Hf on Al's site next to Li on Al's site in wurtzite AlN in P63mc (charge +1, spin 1, about Cs symmetry, nucleus: Li with 4 N at 1.93 to 2.14 Å, part of the defect, 2.14 Å from the atom with the most spin) was studied in HSE06, where its ⁷Li Fermi contact coupling A_iso equals 6.61 MHz, its anisotropic ⁷Li hyperfine constant b (A∥ = a + 2b) equals -1.99 MHz, its CQ(⁷Li) equals 0.28 MHz, its quadrupole asymmetry parameter equals 0.68, its net spin within the atom's Voronoi cell equals 0.088 electrons and its integrated s spin density inside the atomic PAW sphere equals 0.001 electrons. O-site F next to Ga-site Li in β-Ga2O3 (charge +2, spin 3/2, on the Ga site with 4 O at a mean 1.84 Å and the O site with 4 Ga at a mean 2.01 Å, about Cs symmetry, nucleus: Li with 1 F at 1.79 Å and 3 O at 1.88 to 1.89 Å, part of the defect, 1.88 Å from the atom with the most spin) was studied in HSE06 (remark: the ground state is unsure), where its ⁷Li Fermi contact coupling A_iso equals -3.86 MHz, its anisotropic ⁷Li hyperfine constant b (A∥ = a + 2b) equals -0.82 MHz, its CQ(⁷Li) equals -0.06 MHz, its net spin within the atom's Voronoi cell equals -0.005 electrons, its integrated s spin density inside the atomic PAW sphere equals -0.001 electrons and its net p-electron spin within the atom's projector augmented-wave sphere equals -0.003 electrons. Al on Si's site next to interstitial Li in α-quartz SiO2 in P3221 (charge +1, spin 1/2, about C1 symmetry, nucleus: Li with 4 O at 1.93 to 2.00 Å, 1 Al at 2.58 Å and 1 Si at 2.59 Å, part of the defect, 3.8 Å from the atom with the most spin) was studied in PBEsol on HSE06 geometries (remark: HSE06, which gave the structure, may spread the hole too far), where its ⁷Li Fermi contact coupling A_iso equals -0.48 MHz, its anisotropic ⁷Li hyperfine constant b (A∥ = a + 2b) equals 0.43 MHz, its CQ(⁷Li) equals 0.09 MHz and its net spin within the atom's Voronoi cell equals 0.000 electrons. Within DD-PBE0 on HSE06 geometries, Mn on Ga's site next to interstitial Li in wurtzite GaN in P63mc (charge 0, spin 5/2, about Cs symmetry, nucleus: Li with 3 N at 1.94 to 1.99 Å, 1 Mn at 2.31 Å and 5 Ga at 2.33 to 2.45 Å, part of the defect, 2.31 Å from the atom with the most spin) is found to have a ⁷Li Fermi contact coupling A_iso of 2.61 MHz, an anisotropic ⁷Li hyperfine constant b (A∥ = a + 2b) of 2.37 MHz, a CQ(⁷Li) of -0.14 MHz and a net spin within the atom's Voronoi cell of 0.039 electrons.